1. Ir(acac)3 adsorbed on Si-precovered Ir(211) (2.2 Si/nm²), 1.82 nm² cell, acac: acetylacetonate: rev-vdW-DF2 minimum bond length from adsorbed-species carbon to surface iridium 2.15 Å, minimum bond length from adsorbed-species oxygen to surface iridium 2.12 Å, minimum bond length from adsorbed-species carbon to surface silicon 2.41 Å, minimum bond length from adsorbed-species oxygen to surface silicon 1.78 Å, largest C-C bond length inside the adsorbate 1.50 Å, r$_{max}$(Ir–O), adsorbate-internal bonds 2.09 Å